DFT results

Formula, Symmetry, Case, Method, Remark, Result
interstitial N at the coincidence interface of C54 TiSi2(001) with Ta-terminated WC-type TaN(0001), -, "one solute atom per 1.38 nm², matched at 7:19 surface cells, rotated by 4.2°, TaN strained by -1.2% and -1.8%, with a the shortest axis and c the longest", r²SCAN, "this method missed its lab check; an idealized interface, with no sites tried inside the TaN; the host has moments that may be an artifact; the conductor would break within itself first", Rice-Wang change in the work of separation per solute atom (negative if embrittling) (solute on the TaN fracture surface) -1.06 eV; change in the work of separation per area (solute on the TaN fracture surface) -0.12 J/m²
"cubic rocksalt (B1) AlN with magnesium and zirconium substituting 8.33% and 8.33% of the cations, respectively", -, "stress-free, one quasi-random Al40Mg4Zr4N48 cell", HSE06 on r²SCAN+rVV10 geometries, this method missed its lab check, calculated band gap (counting any defect levels) 3.04 eV
TaC, Fm-3m, "vacancy-mediated migration of Ti, on Ta's site, paired with a vacancy of Ta", RPBE on r²SCAN geometries, not checked against measurements, solute-vacancy binding energy (positive if they attract) -0.10 eV
gaseous GaMe(Me-amd), -, "name: (N,N'-dimethylacetamidinato)(methyl)gallium", ωB97M-V//ωB97X-D3(BJ), -, Ga 4p share of the orbital emptied by vertical ionization 41 %; Ga 4s share of the orbital emptied by vertical ionization 26 %; C 2p share of the orbital emptied by vertical ionization 15 %; N 2p share of the orbital emptied by vertical ionization 6 %; share of the orbital emptied by vertical ionization that lies outside the free atoms' occupied shells 6 %; root-mean-square radius of the orbital emptied by vertical ionization 1.9 Å
"ZrO2:(Y,V) in the polar Pca2₁ phase, on 9.38% and 9.38% of cation sites respectively", -, "stress-free, one quasi-random Zr26Y3V3O64 cell, single domain, axis 1 the long one and 3 along the polarization as counted from fluorite", HSE, not checked against measurements; the polar phase is strongly distorted; functionals disagree widely, "piezoelectric constant d33,f of a clamped film (along c) -8.75 pm/V"
gas-phase reaction WCl5(NCMe) → WCl5 + MeCN, -, NCMe: acetonitrile, a collision-limit estimate on ωB97M(2)//PBE0-D3(BJ), not checked against measurements; spin-orbit coupling is treated only roughly, log10 of an upper bound on the high-pressure rate constant in s⁻¹ (200 °C) 8.1; log10 of an upper bound on the high-pressure rate constant in s⁻¹ (300 °C) 9.6; log10 of an upper bound on the high-pressure rate constant in s⁻¹ (400 °C) 10.6
the gas-phase dissociative ionization e⁻ + MoCl3Br → MoCl3⁺ + Br + 2 e⁻, -, -, ωB97M-V//ωB97X-D3(BJ), not checked against measurements, thermochemical threshold energy at 0 K 11.72 eV
H-covered Si(001)-2×1, -, "cell's unreacted Si-H bonds (14, held in place) around the step BH3(g) + H* → BH2* + H2(g) (at a surface Si atom), 2.4 nm² cell", PBEsol Born charges, "not checked against measurements; rough, from few k-points", "summed infrared intensity of their stretches (before the step, field normal to the surface) 187 km/mol"